DFT results

Compound; Symmetry; Case; Method; Remark; Na 1s core-level shift with respect to Na_Mg in the -1 charge state [eV]; Na 1s initial-state CLS vs. Na_Mg (q = -1) [eV]; Final-state contribution to the Na 1s core-level shift relative to Na on the Mg site in charge state -1 [eV]
MgO; Fm-3m; F on O's site next to Na on Mg's site, charge 0, atom: Na with 5 O at 2.19 to 2.21 Å and 1 F at 2.22 Å, part of the defect; r2SCAN ΔSCF; such values missed their lab check, which had only other elements; 0.86; 0.81; 0.05